When GaAl3P3Sb [Cm] (-1% uniaxial strain along [010]) is calculated with r2SCAN-L, the volume is 22 Å³ per atom.
We ran Stillinger-Weber (force field) on CdHg2SeTe2 [P3m1] and found that its volume is 32 Å³ per atom.